## Ta3W2C5 (R-3m), +5.4% shear strain between [1-100] and [11-20]
DFT-PBEsol results
electronic DOS in a window of about ±0.2 eV centered on the Fermi energy: 0.339 states/eV per atom
strain energy Es: 21.49 meV atom⁻¹
shearing stress: 11.65 GPa

## trigonal Mo4Cr2CN (P-3m1), keeping the Ti4Cr2CN lattice
TPSS results
remark: doubtful
electronic DOS in a window of about ±0.2 eV centered on the Fermi energy: 0.905 states/eV per atom

## tetragonal hafnium nitride Hf4N3 (I4/mmm), ε_biax = -1% in the (001) plane
DFT-r2SCAN results
electronic DOS in a window of about ±0.2 eV centered on the Fermi energy: 0.402 states/eV per atom
strain energy Es: 4.118 meV atom⁻¹
mean in-plane stress (negative in compression): -5.124 GPa

## B2 YZn (Pm-3m)
RPBE results
remark: doubtful
electronic DOS in a window of about ±0.2 eV centered on the Fermi energy: 1.106 states/eV per atom
mean carrier speed at the Fermi energy: 3.212 10⁵ m/s